DFT results

formula	space group	case	functional	remark	result
reaction Ru(C2H5)(Cp)* → Ru(C2H5)* + (Cp)* on Ru(0001)	-	-	harmonic transition-state theory on optB88-vdW//rev-vdW-DF2	the same calculation in rev-vdW-DF2 missed its lab check on barriers	lg(k_fwd/s⁻¹) at 200 °C 10.2; lg(k_fwd/s⁻¹) at 300 °C 10.9; lg(k_fwd/s⁻¹) at 400 °C 11.3; log10(k_rev/s⁻¹) at 300 °C, per site at unit coverages 4.9
SeHBr → SeBr + H (gas phase)	-	-	B2GP-PLYP-D3(BJ)//ωB97X-D3(BJ)	not checked against measurements	bond strength (BDE, 0 K) 2.88 eV
3C-SiC	F-43m	vacancy of C next to a vacancy of Si, 3C polytype, charge 0, spin 1, about C3v symmetry, nucleus: Si with 4 C at 1.88 to 1.89 Å, 4.65 Å from the atom with the most spin, mean of 3 alike	PBEsol on HSE06 geometries	-	Voronoi atomic spin population ρ 0.004 electrons
gas-phase oxidative-addition pathway from MoBr4 + SiH4 to MoH(SiH3)Br4	-	-	CCSD(T)//ωB97X-D3(BJ)	the same calculation in ωB97M-V missed its lab check on transition metals' reaction enthalpies; a species has a lower, rearranged form	enthalpy change from reactants to products at 298 K 102.7 kJ mol⁻¹
a-Al2O3 with a surface OH coverage of 7.2 per nm²	-	reaction O-H* + EtI → O-C2H5* + HI (EtI = iodoethane), 1.11 nm² periodic slab model	rev-vdW-DF2//r²SCAN+rVV10	r2SCAN+rVV10 missed its lab check on barriers; one patch of a glass that a learned potential made; other bonds change too; the slab has a lower form	ΔE‡ (from the adsorbed state) 0.83 eV; E_TS − E(separated reactants) 0.24 eV; largest step barrier relative to a minimum on the path 0.93 eV
a-TiO2 with a surface OH coverage of 4.1 per nm²	-	HfCl4 adsorbed on a full inhibitor layer of ethanol (bound by EtOH + OH* → C2H5O* + H2O; 4.1 per nm²), 1.46 nm² periodic slab model	optB88-vdW//r²SCAN+rVV10	not checked against measurements; includes a rearrangement of the surface; one patch of a glass that a learned potential made	molecular adsorption energy (negative if bound) -1.80 eV
amorphous In-Ga-Zn-O (In:Ga:Zn = 1:1:4)	-	no defects	r²SCAN with semicore states	such values missed their lab check, which had only other elements; a learned potential made the glass	mean absolute ¹¹⁵In quadrupolar coupling constant C_Q averaged over 4 quenched samples 220 MHz; minimum over 4 quenched structures of the average absolute quadrupolar coupling C_Q for ¹¹⁵In 207 MHz; mean absolute ¹¹⁵In quadrupolar coupling constant C_Q (maximum of 4 quenched samples) 233 MHz; scatter (1σ) of the mean size of the quadrupole coupling C_Q of ¹¹⁵In (over 4 quenched samples) 11 MHz
the gas-phase reaction GaH2(SiH3) → GaH(SiH3) + H	-	-	r²SCAN-D4//PBE0-D3(BJ)	not checked against measurements	bond dissociation enthalpy at 298 K 317.7 kJ mol⁻¹
amorphous In-Ga-Zn-O (In:Ga:Zn = 1:3:2)	-	O atom (neighbours Ga at 1.85 Å (which has 4 O), Ga at 1.99 Å (4 O), Zn at 1.99 Å (4 O), In at 2.37 Å (5 O); 2.45 Å from the defect) at an O vacancy (charge 0; the missing O was bonded to 2 In and 1 Ga; nearest metals In at 1.6 Å, Ga at 1.9 Å, In at 2.0 Å, Ga at 3.2 Å and Ga at 3.2 Å), broadened by 1 eV, energy scale aligned to the experimental peak of ZnO	LAK with a full core hole on r²SCAN geometries	such values missed their lab check; a learned potential made the glass	onset energy of the oxygen K-edge NEXAFS spectrum at the 0.25 Mb level 531.75 eV; intensity-weighted mean energy of the O K-edge absorption (528–548 eV) 538.50 eV; 1st peak energy in O K-XANES (of 3 peaks) 534.8 eV; O K-edge NEXAFS peak energy (2nd peak out of 3) 536.5 eV; energy of the 3rd of 3 absorption maxima at the oxygen K edge 545.5 eV
H_i near the a-Al2O3/a-InGaZnO4 interface	-	within amorphous Al2O3, 0.1 Å off interface 2, attached to 1 O in charge state q = +1, to 1 Ga in charge state q = -1	r²SCAN	one site in one model; shallow levels aren't counted; its depth differs with its charge	stable charge state across the a-InGaZnO4 band gap 1 e
interstitial H in amorphous In-Zn oxide (In:Zn = 1:2)	-	156-atom sample no. 7	HSE06 (relaxed in HSE06) + transition-state theory with r²SCAN prefactors	a learned potential made the glass; the activation energy is too high, to judge by measurements; a lower path may be missing	base-10 logarithm of the defect diffusivity in cm²/s at 100 °C in the +1 charge state -17.3; base-10 logarithm of the defect diffusivity in cm²/s at 200 °C in the +1 charge state -13.9; base-10 logarithm of the defect diffusivity in cm²/s at 300 °C in the +1 charge state -11.6; base-10 logarithm of the defect diffusivity in cm²/s at 400 °C in the +1 charge state -10.0
reaction IrF6(g) + (CH3)3CNH2(g) → Ir(s) + CH3CCH(g) + HCN(g) + 6 HF(g)	-	-	ωB97M(2) with measured sublimation enthalpies	the same calculation in ωB97M-V missed its lab check	298 K reaction enthalpy -2.34 eV
transition state in the aqueous oxidation of the Si-Si bond of SiH2(SiH3)-SiH3 (a cluster model of silicon) by H2SO5	-	3 further explicit waters, etchant at 1 mol/L, its parts already together, one-step oxidation; at this point: 2 Si-O bonds form, Si-Si breaks, O-O breaks and 2 H transfers	B3LYP-D4/C-PCM	-	r(Si–Si_leaving) 2.454 angstrom; magnitude of the imaginary wavenumber 572 1/cm; r(Si–O, forming) 2.620 angstrom; angle of the bond being formed to the leaving-group bond 48 degrees
Si–O bond cleavage in Si(OH)2F-OSiH3 (a cluster model of SiO2) by H2F3⁻ in aqueous solution	-	3 extra explicit H2O, [etchant] = 1 M, associative pathway	PBE0-D3(BJ)/SMD//B3LYP-D4	this method missed its lab check	free energy of the pre-reaction complex with respect to the isolated reactants at 25 °C 5.2 kJ mol⁻¹; Gibbs free energy of the first transition state (Si-F bond formation) relative to the separated reactants at 25 °C 36.5 kJ mol⁻¹; ΔG(separated reactants → intermediate adduct) at 25 °C 9.6 kJ mol⁻¹; G(TS2) − ΣG(isolated reactants) for Si–O bond breaking with 2 H transfers at 25 °C 35.9 kJ mol⁻¹; ΔG of the product complex vs. separated reactants (25 °C) 5.9 kJ mol⁻¹
orthorhombic disilicon dinitride oxide	Cmc21, #36	Si-site Cu (Cu(Si)), charge -2, spin 1/2, about C1 symmetry, nucleus: Si with 1 O at 1.63 Å and 3 N at 1.65 to 1.74 Å, 2.98 Å from the atom with the most spin	DD-PBE0 on HSE06 geometries	the isotropic part lacks core polarization	isotropic hyperfine interaction with the ²⁹Si nucleus 5.22 MHz; anisotropic HF interaction constant b for ²⁹Si (defined by A∥ = a + 2b) 0.45 MHz
amorphous In-Ga-Zn-O (In:Ga:Zn = 1:3:6)	-	Ga atom (bonded to 4 O; 3.34 Å from the defect) at interstitial H (charge -1; as H on metal; nearest metals Ga at 1.6 Å, Ga at 2.3 Å, Zn at 2.6 Å, Zn at 3.1 Å and Zn at 3.3 Å)	LAK on r²SCAN geometries	such values missed their lab check; a learned potential made the glass; usually not the lowest form at this charge	⁷¹Ga NMR quadrupolar coupling parameter C_Q 23.0 MHz
Hf(NMe2)4 adsorbed on bare cubic TaN(100), distorted	-	adsorbed as the whole molecule, 0.65 per square nanometre	r²SCAN+rVV10	the thin slab distorts; the surface is metastable, as it has a lower form	slab deformation energy 0.91 eV; deformation energy of the adsorbate 2.63 eV; ΔE_int of the deformed adsorbate and slab -7.56 eV; nonlocal dispersion contribution to the adsorption energy -1.33 eV
silicon dangling bond back-bonded to three silicon atoms near the interface of Al2O3 with Si(001)	-	0.5 Å into the Si from interface 2, the lower (001) face of Si against Al2O3, total charge 0, reaction: Si-H → bare Si + H in a nearby bond	RPBE	one path at one site in one model; the same calculation in HSE06 missed its lab check	activation energy of the forward reaction 2.21 eV; reverse activation energy 0.58 eV; ΔE_rxn 1.64 eV
beta-silicon nitride	P63/m, #176	Si-site Sn (Sn(Si)), charge -1, spin 1/2, about Cs symmetry, nucleus: Si with 4 N at 1.71 to 1.73 Å, 5.88 Å from the atom with the most spin, mean of 2 alike	HSE	this charge is never the stable one	Voronoi atomic spin population ρ 0.002 electrons; l = 0 projected spin population in the atom's PAW sphere 0.001 electrons; l = 1 component of the spin population in the atom's PAW sphere 0.001 electrons
reaction V(CF3)Cl3(g) + e⁻ → VCl3(g) + CF3⁺(g) + 2e⁻	-	-	ωB97M-V//ωB97X-D3(BJ)	not checked against measurements	E_th (thermochemical, 0 K) 10.42 eV
a free-standing (111) film of 4 cation layers cut from polar orthorhombic (Pca21) HfO2	-	polar axis c, with 1 × (OH⁻ added on the positive face and H⁺ added on the negative face) per 45 Å² cell	r²SCAN+rVV10	not checked against measurements; sensitive to the arrangement of H; the k-mesh can miss a band edge	χ (bulk CBM, P⁺ surface) 2.05 eV; χ (bulk CBM, P⁻ surface) 1.62 eV
the product complex of the gas-phase ligand exchange TiBr4 + AlH(CH3)2 → TiHBr3 + Al(CH3)2Br	-	singlet	ωB97M-V//ωB97X-D3(BJ)	not checked against measurements	298 K enthalpy referenced to the isolated reactants -89.0 kJ mol⁻¹
gas-phase dissociative electron attachment e⁻ + Hf(MeCp)2Me(OMe) → Hf(MeCp)2(OMe) + CH3⁻	-	-	r²SCAN-D4//ωB97X-D3(BJ)	not checked against measurements	E_th (thermochemical, 0 K) 2.70 eV
the gas-phase dissociative electron attachment e⁻ + CHF2CF2CH2F → CHF2CFCH2F + F⁻	-	parent molecule: 1,1,2,2,3-pentafluoropropane	r²SCAN-D4//ωB97X-D3(BJ)	not checked against measurements	E_th (thermochemical, 0 K) 1.57 eV
wurtzite cadmium selenide	P63mc, #186	Zn interstitial (Zn(i))	r²SCAN+rVV10 with HSE06 band edges + a hydrogenic model with r²SCAN's band mass	a lower state may be missing; the guest may have taken a host atom's site; spin-orbit coupling matters here, and is left out	(+1/+2) defect level above the top of the valence band 1.52 eV; (+1/+2) defect level below the bottom of the conduction band 0.07 eV
HfCp2Me2 adsorbed on Si(100)-(2×1), with one OH and one H on each dimer, and every OH on the same side of the row	-	adsorbed as the whole molecule, 0.85 per square nanometre	rev-vdW-DF2//r²SCAN+rVV10	not checked against measurements	E_slab+ads − E_slab − E_ads,free -0.71 eV
the aqueous cleavage of the Si-H bond of SiH(SiH3)2-H (a cluster model of silicon) by HF with HCl	-	3 further explicit waters, etchant at 1 mol/L, its parts already together, direct path with no adduct	PBE0-D3(BJ)/SMD//B3LYP-D4	this method missed its lab check	free energy of the pre-reaction complex with respect to the isolated reactants at 25 °C 29.9 kJ mol⁻¹; relative Gibbs free energy of the TS for Si–F formation, Si–H cleavage and 3 H transfers at 25 °C (separated reactants = 0) 93.5 kJ mol⁻¹; ΔG of the product complex vs. separated reactants (25 °C) -28.1 kJ mol⁻¹
thermal ALD of TaSi2 on Si-terminated TaSi2(10-12) from Ta(N(CH3)2)5, then SiH2I2	-	doses: 10 Pa for 2 s then 100 Pa for 10 s, with 5 s purges	a mean-field microkinetic model on r²SCAN+rVV10//rev-vdW-DF2 (worse than guessing on published processes)	this model missed its lab check; the model has no sink for the precursor's carbon, so any that stays limits growth; saturation is unsure, as dense layers rebuild the surface; no growth of TaSi2, with solid Si3N4 favoured; that may be false, as this functional puts deposition too far uphill; not yet steady	net growth per cycle (GPC) of Si at 300 °C 0.00 atoms/nm²; net growth per cycle (GPC) of Ta at 300 °C 0.00 atoms/nm²
Ce-substituted Pca2₁ ZrO2, 25% of cation sites	-	σ = 0, Zr24Ce8O64 SQS (one configuration), lowest path found for P reversal of 32 f.u., no constraint on the path	r²SCAN	not checked against measurements; the polar phase is strongly distorted; its saddle is one of uniform reversal	barrier height for polarization switching 2.9 meV per formula unit
bare Rh(111) surface	-	C atom (bonded to 3 H and Si; one of 3 alike) of intact adsorbed SiMe3(NMe2), coverage 1.01 × 10¹⁴ cm⁻²	r²SCAN ΔSCF on r²SCAN+rVV10 geometries	not checked against measurements	shift in carbon 1s binding energy, after adding the work function of the surface without adsorbate, from that of C bonded to 3 H and one Si in N,N-dimethyltrimethylsilylamine vapour -0.56 eV; initial-state shift ΔE_init(C 1s) relative to C bonded to 3 H and Si in a free SiMe3(NMe2) molecule, corrected by adding the work function of the slab without adsorbate 1.64 eV; final-state component of the C 1s CLS vs C bonded to 3 H and Si in Me3SiNMe2(g), with the adsorbate-free surface work function Φ added -2.20 eV
gaseous RuF2Cl2	-	name: dichlorodifluororuthenium	ωB97X-D3(BJ)	a ground state's spin is unsure	zero-point energy 0.190 eV; ω_min (harmonic) 107 1/cm; highest harmonic frequency ω_max 698 1/cm
[Co(SO4)(OH)(H2O)4]⁻ dissolved in water	-	octahedral, quartet, ligand bound by 1 sulfuryl O; ligand, in any protonation state: sulfate	ωB97M-V/SMD//B3LYP-D4 with no outer waters	-	orbital energy of the HOMO -9.154 eV; lowest unoccupied MO energy (orbital may be spatially diffuse) 0.662 eV; continuum solvation free energy ΔG_solv -394.6 kJ mol⁻¹; dipole moment μ about the centre of mass 10.42 D